HSE06 hybrid DFT gives rhombohedral GaAl3BP5 [R3m] (at the lattice parameters of GaAl3BAs5) a calculated band gap of 1.5 eV.